1. the Σ17 (334)[1-10] symmetric tilt grain boundary in bcc Nb: RPBE (remark: not checked against measurements) work of separation 3.37 J/m²
2. Σ5 (001) twist grain boundary in rock-salt MgO: r2SCAN (remark: not checked against measurements; the cut leaves faces that lie above the crystal's plain ones) work of separation 1.15 J/m²
3. 12.1 C atoms/nm² at the interface between CsCl-type NiAl(110) and CsCl-type NiAl(110), written bottom/top, parallel close-packed rows: PBEsol (remark: the same calculation in r2SCAN missed its lab check; an idealized interface) work of separation (at the weakest cut) 2.35 J/m²
4. the fcc Rh(111) / 28.4 O atoms per nm² / fcc Rh(111) junction, listed from the bottom up, close-packed rows parallel, the two leads twinned: PBEsol (remark: the same calculation in r2SCAN missed its lab check; an idealized interface; the parted faces rebuild) work of separation (at the weakest cut) 1.00 J/m²
5. Σ49 (9-14)[11-2] symmetric tilt grain boundary in fcc Ir: PBEsol (remark: not checked against measurements; the work of separation may be too high; may not be converged) work of separation 4.94 J/m²
6. Σ5 (210) symmetric tilt boundary with [001] tilt axis in face-centered cubic copper: r2SCAN (remark: not checked against measurements) work of separation 2.86 J/m²
7. Σ15 (5-12)[11-2] symmetric tilt grain boundary in CsCl-type IrAl: PBEsol (remark: not checked against measurements) work of separation 3.76 J/m²
8. Σ13 (510)[001] symmetric tilt grain boundary in diamond-cubic Si: HSE06 (remark: not checked against measurements; a lower structure may exist) work of separation 2.81 J/m²
9. (11-24)/(11-24) symmetric tilt interface with common [1-100] axis between two grains of hcp Zr: RPBE (remark: not checked against measurements; a lower structure may exist; the work of separation may be too high; may not be converged; may depend on the cell's size; the boundary is a wide layer) work of separation 2.85 J/m²
10. TiN (B1) Σ17[1-10](334) STGB: PBEsol (remark: not checked against measurements) work of separation 4.26 J/m²
11. bcc Ta Σ19[-111](532) STGB: RPBE (remark: not checked against measurements; may depend on the cell's size) work of separation 4.03 J/m²
12. the (20-21)[1-210] symmetric tilt grain boundary in hcp Hf: RPBE (remark: not checked against measurements) work of separation 2.91 J/m²